Calculated properties

compound; symmetry; theory; CBM effective mass [m₀]
tetragonal Ba3In2O5Se; No. 123; HSE12s; 0.25